With r2SCAN, we obtain for Mn2GaB2 (#65) a highest magnetic moment on any atom of 2.84 μB, a saturation magnetisation μ_0M_s of 0.00 T, an abs((N_↑ − N_↓)/(N_↑ + N_↓)) at EF of 0.00 % and a ferromagnetic stabilization energy relative to the lowest competing magnetic order of -122 meV per magnetic atom. Calculations on Nb9O21(AsO4) (#82) with r2SCAN yield a formation energy of -2.75 eV per atom. With r²SCAN+U, we obtain for CaMnGeO4 (Pnma) a formation energy of -2.42 eV per atom. With r²SCAN+rVV10, we obtain for Bi2Zn2Sb4Te4Se2S5 (#164) a density ρ of 5.97 g/cm^3 and a cohesion energy of 3.03 eV per atom. Calculations on FeTi5Sn2O16 (#47) with r²SCAN+U yield a K0 of 213 GPa. Calculations on Sc2Co3Al (#194) with r2SCAN yield a formation energy of -0.38 eV per atom. With r²SCAN+rVV10, we obtain for a (010)-oriented NaLiNb2Te4 surface (#58) (remark: may be polar) a specific surface energy of 0.86 J/m². With r2SCAN, we obtain for a (001)-oriented PrCoGe2 surface (#63) an E_vac − EF of 3.97 eV. Calculations on Li2Ge2O5 (#37) with r²SCAN+rVV10 yield a formation energy of -2.03 eV per atom. Calculations on Ti3B8O6N8 (#147) with r2SCAN yield a density ρ of 2.80 g/cm^3, a formation energy with respect to competing phases of 69 meV/atom and a cohesion energy of 6.75 eV per atom. Calculations on La2PF2 (#164) with r2SCAN yield an atomic volume of 20.9 Å³ per atom. Calculations on a (101)-oriented LuNiSn surface (#62) with RPBE yield a RPBE-calculated carbon adsorption energy ΔE_C* of 2.20 eV. Calculations on Cs2Bi4O11 (#12) with r2SCAN yield an atomic volume of 18.7 Å³ per atom. With r2SCAN, we obtain for Fe4SiAs2 (I4/mcm) a formation energy of -0.01 eV per atom. Calculations on the (0001) surface of Ba6Ca4V6O25 (P-3) with r2SCAN yield a specific surface energy of 0.56 J/m². Calculations on a (210)-oriented Mo2C surface (#58) with r2SCAN yield a specific surface energy of 2.79 J/m². With r²SCAN+rVV10, we obtain for a (011)-oriented Bi2Sn5O13 surface (#2) an E_vac − E_VBM of 6.46 eV. With r2SCAN, we obtain for CsZr11Al3Sb2 (#123) a K0 of 54 GPa. With r2SCAN, we obtain for a (101)-oriented Y2Zn4HfO4S5 surface (#115) a specific surface energy of 1.00 J/m². With derived from HSE06, and from the study of self-trapping (r²SCAN, with the carrier's self-interaction removed), with any spin-orbit correction, we obtain for Hf2TiO6 (#9) a calculated band gap (including any spin-orbit correction) minus the self-trapped electron level depth of 3.18 eV. Calculations on Ti3Ta18Nb3Hg5Cd (Cm) with r2SCAN yield a net magnetic moment μ of 0.00 Bohr magnetons per atom. With r²SCAN+U+rVV10, we obtain for the (20-1) facet of VO2(OH) (#14) (remark: perhaps lowered by a distortion) a specific surface energy of 0.66 J/m². With r2SCAN, we obtain for a (111)-oriented K3TiS3 surface (#64) a specific surface energy of 0.34 J/m². Calculations on MnSiAs2O6 (#2) (element: Mn) with PBEsol+U+V (U and V by linear response) yield a largest atomic magnetic moment from PBEsol+U+V of 4.09 μB. With r2SCAN, we obtain for Cs2Ni3BC13Te4 (#174) a net magnetic moment μ of 0.00 Bohr magnetons per atom. Calculations on a (213)-oriented Co5Pd10B surface (#79) (slab: large) with learned potential, on a structure that it relaxed and DFT didn't yield an adsorption energy of H2O predicted by a machine-learned interatomic potential on its own optimized structure, with no DFT optimization of -0.59 eV, an adsorption energy of NH3 predicted by a machine-learned interatomic potential on its own optimized structure, with no DFT optimization of -0.91 eV and an E_ads(H2O) − E_ads(NH3) (MLIP energies, MLIP-relaxed geometry, no DFT relaxation) of 0.32 eV. Calculations on NaLaTi2O6 (#31) with r²SCANh yield a net magnetic moment μ of 0.00 Bohr magnetons per atom. With r2SCAN, we obtain for Cd3(BO3)2 (#2) a density ρ of 5.61 g/cm^3, a formation energy with respect to competing phases of -6 meV/atom and a cohesion energy of 4.88 eV per atom. With PBEsol, we obtain for pyrochlore Hg2Nb2O7 a G of 69 GPa and an E-modulus of 181 GPa. With RPBE, we obtain for a (111)-oriented Ti4PdZnGa10 surface (#71) a RPBE-calculated hydrogen adsorption energy ΔE_H* of -0.17 eV. With r2SCAN, we obtain for a (120)-oriented CaGeO3 perovskite surface (#62) a specific surface energy of 1.15 J/m². With PBEsol, we obtain for Ca5Ga2HI (#140) a density ρ of 3.36 g/cm^3 and a DOS at EF of 0.18 per eV per atom.